Computed values

tetragonal Ac5BaSe8 [I-4, No. 82] | r2SCAN+rVV10 | G-modulus: 28 GPa | Young's modulus (Y): 73 GPa
tetragonal PbPd2La2 [P4/mbm, No. 127] | r2SCAN | G-modulus: 29 GPa | Young's modulus (Y): 76 GPa
rhombohedral In2MgN2 [R-3m, No. 166] | r2SCAN+rVV10 | G-modulus: 65 GPa | Young's modulus (Y): 164 GPa
Co15SiB16 [Cm] | r2SCAN | G-modulus: 146 GPa | Young's modulus (Y): 378 GPa
tetragonal MgLaCa [P4/nmm, No. 129] | r2SCAN+rVV10 | G-modulus: 17 GPa | Young's modulus (Y): 42 GPa
tetragonal Mo3W4 [I4/mmm, No. 139] | r2SCAN | G-modulus: 147 GPa | Young's modulus (Y): 378 GPa
cubic Co16Ti7SrGe8 [Fm-3m, No. 225] | r2SCAN | G-modulus: 86 GPa | Young's modulus (Y): 223 GPa
CsAgTeS3 [P213] | r2SCAN+rVV10 | G-modulus: 5 GPa | Young's modulus (Y): 13 GPa
Ta2PdSe6 [C2/m] | r2SCAN+rVV10 | G-modulus: 21 GPa | Young's modulus (Y): 55 GPa
Ca2ZnAsN [P4/mmm] | r2SCAN+rVV10 | G-modulus: 59 GPa | Young's modulus (Y): 141 GPa
triclinic Ca4Zr4Ge7RuO28 [P1, No. 1] | r2SCAN | G-modulus: 51 GPa | Young's modulus (Y): 134 GPa
triclinic Ni3Na2O5 [P-1, No. 2] | r2SCAN+U+rVV10 | G-modulus: 94 GPa | Young's modulus (Y): 233 GPa
rhombohedral Nb3Tl2S6 [R32, No. 155] | r2SCAN | G-modulus: 34 GPa | Young's modulus (Y): 84 GPa
trigonal GeAs4Te7 [P-3m1, No. 164] | r2SCAN+rVV10 | G-modulus: 26 GPa | Young's modulus (Y): 64 GPa
Na3BiZn2O6 [C2/m] | r2SCAN | G-modulus: 57 GPa | Young's modulus (Y): 146 GPa
monoclinic Sr2O2F2 [C2/m, No. 12] | r2SCAN+rVV10 | G-modulus: 33 GPa | Young's modulus (Y): 88 GPa
monoclinic FeGe8As7Te20 [Cm, No. 8] | r2SCAN+rVV10 | G-modulus: 23 GPa | Young's modulus (Y): 57 GPa
KCuZrS3 [Cmcm] | r2SCAN+rVV10 | G-modulus: 31 GPa | Young's modulus (Y): 76 GPa
Sc5Zr4N10 [P-1] | r2SCAN | G-modulus: 149 GPa | Young's modulus (Y): 362 GPa
monoclinic FePO4 | r2SCAN+U | G-modulus: 31 GPa | Young's modulus (Y): 79 GPa
triclinic OsSn8Ga7F40 [P-1, No. 2] | r2SCAN | G-modulus: 19 GPa | Young's modulus (Y): 46 GPa
tetragonal InPt7Ca2P3 [I-4m2, No. 119] | r2SCAN | G-modulus: 51 GPa | Young's modulus (Y): 139 GPa
Ti2NbSi [Cmcm] | r2SCAN | G-modulus: 77 GPa | Young's modulus (Y): 198 GPa
trigonal Zn3Mg4Li2 [P-3m1, No. 164] | r2SCAN | G-modulus: 35 GPa | Young's modulus (Y): 84 GPa